{"compound": "4H-SiC", "system": "Na at the Si position (NaSi), 4H, Si(k) site, neutral charge state, 3 unpaired electrons, defect concentration 1×10²⁰ cm⁻³", "method": "r2SCAN + T-matrix and Boltzmann transport", "remark": "this method missed its lab check; leaves out scattering by the defect's spin or reorientation; the change in the bonds probably reaches beyond the atoms calculated", "mean phonon-defect scattering rate at 2 THz (mass perturbation only) [ns⁻¹]": 0.0023, "mean phonon-defect scattering rate at 3 THz (mass perturbation only) [ns⁻¹]": 0.012, "mean phonon-defect scattering rate at 4 THz (mass perturbation only) [ns⁻¹]": 0.040, "mean phonon-defect scattering rate at 6 THz (mass perturbation only) [ns⁻¹]": 0.23, "mean phonon-defect scattering rate at 8 THz (mass perturbation only) [ns⁻¹]": 1.3, "mean phonon-defect scattering rate at 12 THz (mass perturbation only) [ns⁻¹]": 7.7}